{"compound": "(2×1)-reconstructed Si(100) carrying one Cl on every dimer atom", "system": "etch step (*Si)SiCl3 + *Si-Cl → *Si-*Si + SiCl4(g), where the two that stay were already bonded before the step (SiCl4 leaving, with a neighbour's Cl; once the site has reacted with 2 HCl), in-plane supercell area: 1.18 nm2", "method": "transition-state theory on rev-vdW-DF2//r²SCAN+rVV10", "remark": "r2SCAN+rVV10 missed its lab check on barriers; includes the strain of a crowded layer", "log10 of the rate constant of crossing the barrier in s⁻¹ (25 °C)": -8.4, "log10 of the rate constant of crossing the barrier in s⁻¹ (250 °C)": 1.0, "log10 of the rate constant of crossing the barrier in s⁻¹ (600 °C)": 6.1}